DFT results

crystal & space group & system & method & remark & result \\
\hline
wurtzite aluminium nitride & No. 186 & Hf-N pair (Hf_Al–N_i), charge +1, spin 1/2, about C1 symmetry, nucleus: Al with 4 N at 1.86 to 1.89 Å, 5.21 Å from the atom with the most spin & HSE06 & - & ²⁷Al nuclear quadrupole coupling constant (NQCC) 2.36 MHz; EFG asymmetry parameter η 0.17; spin density integrated over the atom's Voronoi cell 0.003 electrons; spin-up minus spin-down s occupation in the atom's PAW sphere 0.001 electrons; integrated p spin density inside the atomic PAW sphere 0.002 electrons; d-projected spin magnetization within the atom's PAW sphere 0.001 electrons \\
α-aluminum(III) oxide & No. 167 & Ga-Ge pair (Ga_Al–Ge_Al), charge 0, spin 1/2, about C3 symmetry, nucleus: Al with 6 O at 1.84 to 1.98 Å, 2.85 Å from the atom with the most spin, mean of 3 alike & PBEsol on HSE06 geometries & this charge is never the stable one & ²⁷Al nuclear quadrupole coupling constant (NQCC) 2.06 MHz; spin density integrated over the atom's Voronoi cell -0.001 electrons \\